First-principles data

formula; space group; case; method; remark; result
amorphous Al2O3 film on amorphous InGaZnO4; -; "O atom (bonded to 3 Al at 1.76 to 1.89 Å; 2.7 Å from the defect's centre; 2.4 Å into the amorphous Al2O3 from the interface) at an O vacancy (charge +2; 2.0 Å into the amorphous Al2O3 from the interface) in a stack"; PBEsol ΔSCF on HSE06 geometries; "atoms' shifts narrowly missed their lab check; one small model of the interface; includes a wider rearrangement of the stack; the band offset between the layers probably has the wrong sign"; "O 1s core-electron binding energy shift (ΔCEBE), zeroed at the interior average of the amorphous InGaZnO4 film without the defect 0.45 eV; O 1s ΔBE (initial-state part, ref. mean BE inside a-InGaZnO4 without the defect) -0.84 eV; screening contribution to the O 1s binding-energy shift with respect to the average inside the a-InGaZnO4 without the defect 1.29 eV"
amorphous form of HfF4; -; reaction Hf(CH3)2* + F* + CH4(g) → Hf(CH3)3* + HF(g) at a top Hf atom (originally bonded to 6 F), 1.39 nm² surface cell; ωB97M-V//r2SCAN+rVV10; "not checked against measurements; one site of one small amorphous model"; reaction energy of ligand uptake 2.83 eV
Si; Fd-3m; cleavage through a sheet of Sb on Si sites in the (111) plane, 1.95 Sb per nm² or 1 per 4 primitive cells of the plane, neutral cell, cut between atomic planes 2.36 Å apart, with Sb in the crystal before cleaving; DFT-r2SCAN; on a k-mesh that may miss the band edges; theoretical bandgap with any defect states taken into account 0.00 eV
intermediate in the gas-phase ligand metathesis MoF6 + AlCl3 → MoClF5 + AlCl2F; -; on the singlet surface, new bonds made with the old ones still present; ωB97X-D3(BJ); -; "ΔS(298 K, 1 bar) relative to separated reactants -158.7 J/(mol K); net charge of the first reactant fragment from Hirshfeld population analysis 0.07 e"
β-Si3N4(0001) (NH2: 6.0 nm⁻², NH: 6.0 nm⁻²); -; band of the N-H stretch of weakly hydrogen-bonded NH2 bonded to Hf and Si (one mode per cell) at the reacting site before the step N-HfCl3* + NH3 → N-HfCl2(NH2)* + HCl (earlier: HfCl4 binds at N-H and loses Cl as HCl), cell area 1.5 nm²; r2SCAN+rVV10; such values missed their lab check in r2SCAN+rVV10; "harm. freq. 3320 cm^-1; harmonic wavenumber with deuterium substituted for hydrogen 2412 cm^-1"
the gas-phase reaction CoCp(CO)(PH3) → CoCp(PH3) + CO; -; -; a collision-limit estimate on CCSD(T)//PBE0-D3(BJ); "not checked against measurements; a large T1 diagnostic"; "log10 of an upper bound on the high-pressure rate constant in s⁻¹ at 200 °C -0.8; log10 of an upper bound on the high-pressure rate constant in s⁻¹ at 300 °C 2.6; log10 of an upper bound on the high-pressure rate constant in s⁻¹ at 400 °C 5.0"
Te on S's site in free-standing monolayer 1T-SnS2; -; -; DFT-HSE06; not checked against measurements; ΔHf for q = 0 with solid Te and α-S as reservoirs 0.70 eV
reaction NiCp(NO)(g) + 7/2 SiH2I2(g) → NiSi2(s) + CpH(g) + 3/2 SiI2(g) + 1/2 N2(g) + H2O(g) + 4 HI(g); -; -; ωB97M-V with measured sublimation enthalpies and rev-vdW-DF2's formation energy of the solid; this method missed its lab check; reaction enthalpy at 298 K -0.67 eV
wurtzite-type GaN with magnesium substituted on 8.33% and hafnium on 8.33% of the cation sites; -; (0001) film, biaxial strain ε = 0%, one quasi-random cation arrangement in a Ga40Mg4Hf4N48 cell; r2SCAN+rVV10; not checked against measurements; "static dielectric constant perpendicular to c at fixed strain 9.87; ε33^S (static) 11.88"
the transition state of the gas-phase reaction Hf(MeCp)2(CH3)2 + HOSiH2OSiH2OH → Hf(OSiH2OSiH2OH)(MeCp)(CH3)2 + MeCpH; -; "singlet path, step 2 of 2; path: direct proton transfer from the second OH; second reactant: a molecular model of a pair of neighbouring silanols; surface modeled: silica; MeCpH: 1-methylcyclopentadiene"; ωB97X-D3(BJ); -; "magnitude of the imaginary wavenumber 929 cm^-1; hafnium–oxygen interatomic distance for the additional bond joining the reactants 2.22 angstrom; Hf-O Mayer bond order (extra bond between the reactants) 0.47; net charge of the first reactant fragment from Hirshfeld population analysis 0.19 e"
a-InGaZnO4 at a low density of 4.75 g/cm³; -; "O vacancy (charge +1; the missing O was bonded to 1 In and 3 Zn; nearest metals In at 2.1 Å, Zn at 2.1 Å, Zn at 2.4 Å, Zn at 3.0 Å and Zn at 3.1 Å)"; DFT-r2SCAN; "not checked against measurements; a learned potential made the glass; it may ionize in a larger cell; this form is never the stable one in HSE06"; "square root of the second central moment of the full EPR spectrum due to In, Ga and H hyperfine interactions 499.6 mT; rms width of the whole ESR spectrum from In, Ga and H hyperfine coupling with the dominant nucleus omitted 39.2 mT; fractional spin participation ratio in a supercell of approximately 170 atoms 0.048"
AlMe2Cl adsorbed on bare TiN(111), ending in Ti; -; 1.08 intact molecules per nm²; vdW-DF2; "the same calculation in r2SCAN+rVV10 missed its lab check; the program warned about an electronic state; may include a change of the slab's magnetic state; at best metastable, as a reacted form is lower in r2SCAN+rVV10"; adsorption energy relative to ½ [AlMe2Cl]2 -0.80 eV
gaseous WF(NH2); -; name: amidofluorotungsten; ωB97M-V//ωB97X-D3(BJ); "not checked against measurements; a ground state's spin is unsure"; "IE_v 7.77 eV; adiabatic ionization energy 7.62 eV; electron affinity at the fixed neutral geometry 0.17 eV; adiabatic electron affinity 0.79 eV"
a-InGaZnO (In:Ga:Zn = 4:1:1); -; "O atom (neighbours In at 2.10 Å (which has 5 O), In at 2.12 Å (5 O), In at 2.12 Å (5 O), In at 2.52 Å (6 O); 2.74 Å from the defect) at an O vacancy (charge +2; the missing O was bonded to 3 In and 1 Zn; nearest metals In at 2.3 Å, In at 2.4 Å, In at 2.4 Å, Zn at 2.7 Å and Ga at 3.6 Å)"; LAK with a full core hole on r2SCAN geometries; "such values missed their lab check; a learned potential made the glass; includes a lasting rearrangement of the glass"; "defect-induced shift of the same atom's O K-edge onset -0.22 eV; O K-edge XANES centroid shift (same atom, with defect minus without) 0.01 eV"
hydroxylated bixbyite Y2O3(111) surface with a bridging OH density of 3.1 nm⁻²; -; reaction O-H* + MoO2Cl2 → O-MoO2Cl* + HCl (first ligand exchange), 1.94 nm² surface cell; rev-vdW-DF2//r2SCAN+rVV10; not checked against measurements; "pre-reaction adsorption energy, negative when bound -2.60 eV; energy change on going from the separated reactants to the separated products -0.96 eV; E(separated products, best site found) − E(separated reactants) -1.24 eV; reaction energy to the adsorbed product state, referenced to the separated reactants, before desorption -1.35 eV; desorption energy of the gaseous product 0.39 eV"
a (001) superlattice of perovskite SrTiO3 and CaZrO3; -; 1 and 1 cation planes in turn, stress-free, space group Pc, pseudocubic axes a ≤ b, single domain at 0 K and fixed strain; DFT (LDA); "the same calculation in r2SCAN+rVV10 missed its lab check; the cell is polar, so this may be a frozen ferroelectric's response; omits the quantum motion that keeps real SrTiO3 non-polar"; "lowest eigenvalue of ε(0) 34.4; intermediate principal static relative permittivity 55.9; static relative permittivity εr (maximum principal value) 91.0"